Crystal; Symmetry; Method; Result
tetragonal CuLaY2; P4/mmm, tetragonal; r2SCAN meta-GGA; resistivity times mean free path along worst axis 22.4 ×10⁻¹⁶ Ω m²
CoPt2; Pnma; r2SCAN meta-GGA; "resistivity times mean free path along worst axis 16.9 ×10⁻¹⁶ Ω m²; spin polarisation of current 37 %"
tetragonal Cu2La5Pd; I4/mcm, tetragonal; r2SCAN meta-GGA; resistivity times mean free path along worst axis 41.3 ×10⁻¹⁶ Ω m²
tetragonal BaGaIrMg2; P4/mmm, tetragonal; r2SCAN meta-GGA; resistivity times mean free path along worst axis 51.7 ×10⁻¹⁶ Ω m²